Computed values

According to r2SCAN on HSE06 geometries, F on the C site complexed with B on the Si site in 4H-silicon carbide in P6_3mc (4H polytype, charge +1, spin 1/2, on the hexagonal site of Si and the quasi-cubic site of C, about C1 symmetry, nucleus: Si with 1 F at 1.83 Å and 3 C at 1.83 to 1.85 Å, 3.47 Å from the atom with the most spin) (remark: this charge is never the stable one; the isotropic part lacks core polarization) has a ²⁹Si isotropic hyperfine coupling constant of -13.6 MHz and a silicon-29 dipolar hyperfine coupling constant (A∥ − A_iso)/2 of -5.24 MHz. According to HSE06 hybrid DFT, the N interstitial complexed with a substitutional Bi dopant in silicon-I (charge +1, spin 1/2, about Cs symmetry, nucleus: Si with 1 N at 1.76 Å and 3 Si at 2.33 to 2.41 Å, 3.08 Å from the atom with the most spin) (remark: sensitive to the k-mesh; the isotropic part lacks core polarization) has a ²⁹Si isotropic hyperfine coupling constant of -55.4 MHz and a silicon-29 dipolar hyperfine coupling constant (A∥ − A_iso)/2 of -3.37 MHz. According to DD-PBE0 on HSE06 geometries, vanadium on the Hf site in hafnon (hafnium silicate) (charge 0, spin 1/2, about D2d symmetry, nucleus: Si with 4 O at 1.63 Å, 3.55 Å from the atom with the most spin, mean of 4 alike) (remark: the isotropic part lacks core polarization) has a ²⁹Si isotropic hyperfine coupling constant of 1.41 MHz and a silicon-29 dipolar hyperfine coupling constant (A∥ − A_iso)/2 of 0.20 MHz. According to PBEsol on HSE06 geometries, Ag on the Si site in beta-silicon nitride (charge +1, spin 2, about Cs symmetry, nucleus: Si with 4 N at 1.69 to 1.74 Å, 3.6 Å from the atom with the most spin, mean of 2 alike) (remark: the ground state is unsure; the isotropic part lacks core polarization) has a ²⁹Si isotropic hyperfine coupling constant of 3.56 MHz and a silicon-29 dipolar hyperfine coupling constant (A∥ − A_iso)/2 of 0.15 MHz. According to r2SCAN on HSE06 geometries, Hg on Si's site in zinc-blende SiGe in F-43m (an ordered alloy, charge 0, spin 1, about C3v symmetry, nucleus: Si with 4 Ge at 2.39 to 2.41 Å, 2.39 Å from the atom with the most spin, mean of 6 alike) (remark: the ground state is unsure; the isotropic part lacks core polarization) has a ²⁹Si isotropic hyperfine coupling constant of -3.83 MHz and a silicon-29 dipolar hyperfine coupling constant (A∥ − A_iso)/2 of -1.84 MHz. According to PBEsol on HSE06 geometries, Mg on Si's site next to interstitial Li in alpha-quartz SiO2 in P3221 (charge 0, spin 1/2, about C1 symmetry, nucleus: Si with 4 O at 1.60 to 1.63 Å, 3.32 Å from the atom with the most spin) (remark: the isotropic part lacks core polarization) has a ²⁹Si isotropic hyperfine coupling constant of 0.98 MHz and a silicon-29 dipolar hyperfine coupling constant (A∥ − A_iso)/2 of -0.35 MHz. According to PBEsol on HSE06 geometries, Sc on Si's site in Si2N2O in Cmc21 (charge 0, spin 1/2, about C1 symmetry, nucleus: Si with 1 O at 1.61 Å and 3 N at 1.71 to 1.75 Å, 1.75 Å from the atom with the most spin) (remark: the isotropic part lacks core polarization) has a ²⁹Si isotropic hyperfine coupling constant of 19.6 MHz and a silicon-29 dipolar hyperfine coupling constant (A∥ − A_iso)/2 of 0.15 MHz. At the HSE06 hybrid DFT level, Si on the Zr site complexed with Al on the Zr site in baddeleyite (zirconia) (charge 0, spin 1/2, about C1 symmetry, nucleus: Si with 4 O at 1.64 to 1.66 Å, part of the defect, 2.89 Å from the atom with the most spin) (remark: a lower, rearranged state exists; the isotropic part lacks core polarization) shows a ²⁹Si isotropic hyperfine coupling constant of 18.6 MHz and a silicon-29 dipolar hyperfine coupling constant (A∥ − A_iso)/2 of -0.62 MHz. According to PBEsol on HSE06 geometries, a vacancy on the O sublattice complexed with Al on the Si site in zircon-type ZrSiO4 (charge +2, spin 1/2, about C1 symmetry, nucleus: Si with 4 O at 1.61 to 1.68 Å, 3.31 Å from the atom with the most spin) (remark: the isotropic part lacks core polarization) has a ²⁹Si isotropic hyperfine coupling constant of 1.94 MHz and a silicon-29 dipolar hyperfine coupling constant (A∥ − A_iso)/2 of -0.36 MHz.